With PBEsol on HSE06 geometries, we obtain for a vacancy next to H at an interstitial site in Si-I (charge 0, spin 1/2, about Cs symmetry, nucleus: H with 1 Si at 1.49 Å, part of the defect, 2.85 Å from the atom with the most spin) an isotropic ¹H hyperfine coupling a of 1.69 MHz, an axial ¹H hyperfine coupling b (A∥ = a + 2b) of 2.82 MHz and a net spin on the atom (in its Voronoi cell) of 0.039 electrons. Calculations on O on the N site next to H at an interstitial site in sinoite (Si2N2O) (charge -1, spin 1/2, about C1 symmetry, nucleus: H with 1 Si at 1.47 Å, part of the defect, 2.75 Å from the atom with the most spin) with DD-PBE0 on HSE06 geometries (remark: this charge is never the stable one) yield an isotropic ¹H hyperfine coupling a of 63.8 MHz, an axial ¹H hyperfine coupling b (A∥ = a + 2b) of 4.05 MHz and a net spin on the atom (in its Voronoi cell) of 0.084 electrons. With r2SCAN on HSE06 geometries, we obtain for H at an interstitial site next to the N self-interstitial in wurtzite GaN (charge +1, spin 1/2, about C1 symmetry, nucleus: H with 1 N at 1.03 Å, part of the defect, 1.92 Å from the atom with the most spin) an isotropic ¹H hyperfine coupling a of -15.2 MHz, an axial ¹H hyperfine coupling b (A∥ = a + 2b) of 8.65 MHz and a net spin on the atom (in its Voronoi cell) of 0.012 electrons. Calculations on H at an interstitial site next to the N self-interstitial in wurtzite AlN [P63mc, No. 186] (charge +1, spin 1/2, about C1 symmetry, nucleus: H with 1 N at 1.03 Å, part of the defect, 1.92 Å from the atom with the most spin) with DD-PBE0 on HSE06 geometries yield an isotropic ¹H hyperfine coupling a of -14.9 MHz, an axial ¹H hyperfine coupling b (A∥ = a + 2b) of 8.85 MHz and a net spin on the atom (in its Voronoi cell) of 0.012 electrons. With HSE06, we obtain for Ti replacing Hf next to H at an interstitial site in monoclinic HfO2 (charge 0, spin 1/2, about C1 symmetry, nucleus: H with 1 O at 0.99 Å and 1 Ti at 2.20 Å, part of the defect, 2.2 Å from the atom with the most spin) an isotropic ¹H hyperfine coupling a of 5.30 MHz, an axial ¹H hyperfine coupling b (A∥ = a + 2b) of 7.49 MHz, a net spin on the atom (in its Voronoi cell) of 0.013 electrons and a net s spin on the atom (in its PAW sphere) of 0.001 electrons. Calculations on a Si vacancy defect next to H at an interstitial site in 4H-SiC (4H polytype, charge -1, spin 1, on the hexagonal site of Si, about C3v symmetry, nucleus: H with 1 C at 1.10 Å, part of the defect, 2.49 Å from the atom with the most spin) with DD-PBE0 on HSE06 geometries yield an isotropic ¹H hyperfine coupling a of 0.01 MHz, an axial ¹H hyperfine coupling b (A∥ = a + 2b) of 0.58 MHz and a net spin on the atom (in its Voronoi cell) of 0.037 electrons. With PBEsol on HSE06 geometries, we obtain for H at an interstitial site next to H at an interstitial site in hafnon (HfSiO4) (charge -1, spin 1/2, about C2 symmetry, nucleus: H with 1 H at 1.24 Å and 1 Si at 1.58 Å, part of the defect and with the most spin, mean of 2 alike) (remark: this charge is never the stable one) an isotropic ¹H hyperfine coupling a of 485 MHz, an axial ¹H hyperfine coupling b (A∥ = a + 2b) of 7.01 MHz and a net spin on the atom (in its Voronoi cell) of 0.298 electrons. Calculations on N replacing O next to H at an interstitial site in sapphire (Al2O3) (charge -1, spin 1/2, about C1 symmetry, nucleus: H with 2 Al at 1.93 to 1.96 Å and 6 O at 2.02 to 2.04 Å, part of the defect and with the most spin) with r2SCAN on HSE06 geometries (remark: this charge is never the stable one) yield an isotropic ¹H hyperfine coupling a of 1444 MHz, an axial ¹H hyperfine coupling b (A∥ = a + 2b) of 8.43 MHz and a net spin on the atom (in its Voronoi cell) of 0.656 electrons. With HSE06, we obtain for H at an interstitial site in beta-Si3N4 [P63/m, No. 176] (charge 0, spin 1/2, about C3h symmetry, nucleus: H with 3 N at 2.43 to 2.44 Å and 3 Si at 2.68 to 2.69 Å, part of the defect and with the most spin) (remark: this charge is never the stable one) an isotropic ¹H hyperfine coupling a of 1375 MHz, an axial ¹H hyperfine coupling b (A∥ = a + 2b) of 1.20 MHz, a net spin on the atom (in its Voronoi cell) of 0.813 electrons and a net s spin on the atom (in its PAW sphere) of 0.368 electrons. With DD-PBE0 on HSE06 geometries, we obtain for H at an interstitial site in α-quartz GeO2 (charge 0, spin 1/2, about C1 symmetry, nucleus: H with 1 O at 0.98 Å, part of the defect, 2.82 Å from the atom with the most spin) (remark: this charge is never the stable one) an isotropic ¹H hyperfine coupling a of 20.0 MHz, an axial ¹H hyperfine coupling b (A∥ = a + 2b) of 5.16 MHz and a net spin on the atom (in its Voronoi cell) of 0.016 electrons. Calculations on F at an interstitial site next to H at an interstitial site in Ga1 In1 O4 Zn1 [P2/m, No. 10] (Ga and Zn ordered in rows, charge +1, spin 1/2, about C1 symmetry, nucleus: H with 1 O at 0.97 Å, part of the defect, 5.74 Å from the atom with the most spin) with r2SCAN on HSE06 geometries (remark: a lower, rearranged state exists) yield an isotropic ¹H hyperfine coupling a of -0.15 MHz, an axial ¹H hyperfine coupling b (A∥ = a + 2b) of 0.84 MHz and a net spin on the atom (in its Voronoi cell) of 0.000 electrons. With DD-PBE0 on HSE06 geometries, we obtain for interstitial H next to interstitial O in monoclinic ZrO2 [P21/c] (charge 0, spin 1/2, about C1 symmetry, nucleus: H with 1 O at 0.97 Å and 1 Zr at 2.54 Å, part of the defect, 2.31 Å from the atom with the most spin) (remark: this charge is never the stable one) an isotropic ¹H hyperfine coupling a of -17.6 MHz, an axial ¹H hyperfine coupling b (A∥ = a + 2b) of 13.7 MHz and a net spin on the atom (in its Voronoi cell) of 0.003 electrons. Calculations on a Si vacancy defect next to H at an interstitial site in zinc-blende Si0.5Ge0.5 (an ordered alloy, charge 0, spin 1/2, about Cs symmetry, nucleus: H with 1 Ge at 1.54 Å, part of the defect, 2.82 Å from the atom with the most spin) with PBEsol on HSE06 geometries yield an isotropic ¹H hyperfine coupling a of 0.22 MHz, an axial ¹H hyperfine coupling b (A∥ = a + 2b) of 2.02 MHz and a net spin on the atom (in its Voronoi cell) of 0.030 electrons. Calculations on a N vacancy defect next to H at an interstitial site in h-BN (at the measured lattice, charge +1, spin 1/2, about Cs symmetry, nucleus: H with 1 B at 1.22 Å, part of the defect, 2.07 Å from the atom with the most spin) with PBEsol on HSE06 geometries (remark: this charge is never the stable one) yield an isotropic ¹H hyperfine coupling a of 174 MHz, an axial ¹H hyperfine coupling b (A∥ = a + 2b) of 12.3 MHz and a net spin on the atom (in its Voronoi cell) of 0.132 electrons. With PBEsol on HSE06 geometries, we obtain for interstitial H in HfZrO4 [Pc] (polar orthorhombic phase, Hf and Zr in alternate (001) planes, charge 0, spin 1/2, about C1 symmetry, nucleus: H with 1 O at 1.01 Å, 2 Hf at 2.41 to 2.43 Å and 1 Zr at 2.56 Å, part of the defect, 2.56 Å from the atom with the most spin) (remark: this charge is never the stable one) an isotropic ¹H hyperfine coupling a of 28.9 MHz, an axial ¹H hyperfine coupling b (A∥ = a + 2b) of 14.7 MHz and a net spin on the atom (in its Voronoi cell) of 0.185 electrons. With r2SCAN on HSE06 geometries, we obtain for the C self-interstitial next to H at an interstitial site in C [Fd-3m, No. 227] (charge 0, spin 1/2, about Cs symmetry, nucleus: H with 1 C at 1.01 Å, part of the defect, 1.8 Å from the atom with the most spin) an isotropic ¹H hyperfine coupling a of 5.93 MHz, an axial ¹H hyperfine coupling b (A∥ = a + 2b) of 6.03 MHz and a net spin on the atom (in its Voronoi cell) of 0.002 electrons.